DFT results

LiMgGa₂Br₅ in Cmc2₁, #36 was studied in r²SCAN+rVV10 shifted to the HSE06 gap, where its refractive index at 589 nm (along a) equals 2.23, its refractive index at 589 nm (along b) equals 2.22 and its refractive index at 589 nm (along c) equals 2.17.
Bi₂ClF₅ in Immm, #71 was studied in r²SCAN shifted to the HSE06 gap, where its refractive index at 589 nm (along a) equals 2.02, its refractive index at 589 nm (along b) equals 1.87 and its refractive index at 589 nm (along c) equals 2.08.
Within r²SCAN shifted to the HSE06 gap, Mn(N₂H₄)(SO₄) in Pccn, #56 is found to have a refractive index at 589 nm (along a) of 1.61, a refractive index at 589 nm (along b) of 1.65 and a refractive index at 589 nm (along c) of 1.61.
RbPdScCl₆ in P312, #149 was studied in r²SCAN+rVV10 shifted to the HSE06 gap, where its refractive index at 589 nm (across c) equals 1.85 and its refractive index at 589 nm (along c) equals 1.79.
Cs3Pm2ErTe6 in C2/m was studied in r²SCAN+rVV10 shifted to the HSE06 gap, where its refractive index at 589 nm (perpendicular to the ab plane) equals 2.63, its refractive index at 589 nm (along b) equals 2.86 and its refractive index at 589 nm (along a) equals 2.87.
RbCuTeBr₆ in C2, #5 was studied in r²SCAN+rVV10 shifted to the HSE06 gap, where its refractive index at 589 nm (nearly perpendicular to the ab plane) equals 2.30, its refractive index at 589 nm (along b) equals 2.74 and its refractive index at 589 nm (at 4° from a) equals 2.75.
K₃NdAc₂Te₆ in C2/m, #12 was studied in r²SCAN+rVV10 shifted to the HSE06 gap, where its refractive index at 589 nm (at 34° from c) equals 2.50, its refractive index at 589 nm (at 49° from a) equals 2.72 and its refractive index at 589 nm (along b) equals 2.72.
Ca₃SbP in R3c, #161 was studied in r²SCAN+rVV10 shifted to the HSE06 gap, where its refractive index at 589 nm (across c) equals 3.46 and its refractive index at 589 nm (along c) equals 3.51.
Within r²SCAN shifted to the HSE06 gap, RbPm₂F₇ in Cmmm, #65 is found to have a refractive index at 589 nm (along a) of 1.46, a refractive index at 589 nm (along b) of 1.46 and a refractive index at 589 nm (along c) of 1.45.
C₁₀H₁₄O₃Se in P1̄, #2 was studied in r²SCAN+rVV10 shifted to the HSE06 gap, where its refractive index at 589 nm (at 29° from a) equals 1.63, its refractive index at 589 nm (at 22° from b) equals 1.73 and its refractive index at 589 nm (at 43° from c) equals 1.78.
Within r²SCAN+rVV10 shifted to the HSE06 gap, Cs₂SrZn₂Se₄ in C2/m, #12 is found to have a refractive index at 589 nm (at 7° from c) of 2.25, a refractive index at 589 nm (along b) of 2.31 and a refractive index at 589 nm (nearly perpendicular to the bc plane) of 2.32.
Within r²SCAN+rVV10 shifted to the HSE06 gap, Ra₂MgP₂ in Cmc2₁, #36 is found to have a refractive index at 589 nm (along a) of 3.30, a refractive index at 589 nm (along b) of 3.26 and a refractive index at 589 nm (along c) of 3.48.